Computed values

Within r2SCAN-D4//ωB97X-D3(BJ), the gas-phase ion-pair formation e⁻ + SiI(NMe2)2 → Si(NMe2)2⁺ + I⁻ + e⁻ (remark: not checked against measurements) is found to have a 0 K thermochemical limit for the reaction of 6.01 eV. the gas-phase dissociative electron attachment e⁻ + BMe3(AsH3) → BMe2(AsH3)⁻ (rearranged) + CH3 was studied in PBE0-D3(BJ)//ωB97X-D3(BJ) (remark: not checked against measurements), where its 0 K thermochemical limit for the reaction equals 0.47 eV. the gas-phase dissociative ionization e⁻ + Mo(NtBu)Br → MoBr + NtBu⁺ (rearranged) + 2 e⁻ was studied in B2GP-PLYP-D3(BJ)//ωB97X-D3(BJ) (remark: not checked against measurements), where its 0 K thermochemical limit for the reaction equals 10.89 eV. the gas-phase ion-pair formation e⁻ + Si(OMe)(OEt) → Si(OEt)⁺ + OCH3⁻ + e⁻ was studied in PBE0-D3(BJ)//ωB97X-D3(BJ) (remark: not checked against measurements), where its 0 K thermochemical limit for the reaction equals 9.36 eV. Within CCSD(T)//ωB97X-D3(BJ), the gas-phase reaction e + As(CF₃) → CF₃⁺ + As + 2e (remark: not checked against measurements) is found to have a 0 K thermochemical limit for the reaction of 11.27 eV. the gas-phase ion-pair formation e⁻ + GeH2Ph → GeH2⁻ + Ph⁺ + e⁻ was studied in CCSD(T)//ωB97X-D3(BJ) (remark: not checked against measurements), where its 0 K thermochemical limit for the reaction equals 9.85 eV. Within CCSD(T)//ωB97X-D3(BJ), the gas-phase dissociative electron attachment e⁻ + tBuBr → tBu⁻ + Br (parent molecule: tert-butyl bromide) (remark: not checked against measurements) is found to have a 0 K thermochemical limit for the reaction of 2.99 eV. the gas-phase electron–RhCl₂ collision process yielding the RhCl⁺ fragment ion, a neutral Cl atom and 2 free electrons was studied in r2SCAN-D4//ωB97X-D3(BJ) (remark: not checked against measurements), where its 0 K thermochemical limit for the reaction equals 12.25 eV. the dissociative attachment process e + MoF₄ → F + MoF₃⁻ in the gas phase was studied in r2SCAN-D4//ωB97X-D3(BJ) (remark: not checked against measurements; a ground state's spin is unsure), where its 0 K thermochemical limit for the reaction equals 3.53 eV. Within CCSD(T)//ωB97X-D3(BJ), the gas-phase dissociative ionization e⁻ + InH2(OMe) → InH(OMe) + H⁺ + 2 e⁻ (remark: not checked against measurements) is found to have a 0 K thermochemical limit for the reaction of 16.56 eV. Within CCSD(T)//ωB97X-D3(BJ), the gas-phase dissociative electron attachment e⁻ + ZnMe(SMe) → Zn(SMe) + CH3⁻ (remark: not checked against measurements) is found to have a 0 K thermochemical limit for the reaction of 3.14 eV. the gas-phase dissociative ionization e⁻ + Co(MeCp)(CO) → Co(CO) + MeCp⁺ + 2 e⁻ was studied in ωB97M-V//ωB97X-D3(BJ) (remark: not checked against measurements; spin-contaminated; a ground state's spin is unsure), where its 0 K thermochemical limit for the reaction equals 11.74 eV. Within r2SCAN-D4//ωB97X-D3(BJ), the gas-phase dissociative electron attachment e⁻ + SiHEt3 → SiEt3 + H⁻ (remark: not checked against measurements) is found to have a 0 K thermochemical limit for the reaction of 3.12 eV. H⁻ production by DEA to gas-phase AlHFCl with AlFCl as the neutral fragment was studied in B2GP-PLYP-D3(BJ)//ωB97X-D3(BJ) (remark: not checked against measurements), where its 0 K thermochemical limit for the reaction equals 3.01 eV. Within ωB97M-V//ωB97X-D3(BJ), the OH⁺ + HfCl(OH)₂ + 2e⁻ fragmentation channel of gas-phase HfCl(OH)₃ under electron impact (remark: not checked against measurements) is found to have a 0 K thermochemical limit for the reaction of 18.69 eV. the gas-phase ion-pair formation e⁻ + MgH(NHMe) → MgH⁻ + NHMe⁺ (rearranged) + e⁻ was studied in B2GP-PLYP-D3(BJ)//ωB97X-D3(BJ) (remark: not checked against measurements), where its 0 K thermochemical limit for the reaction equals 8.44 eV.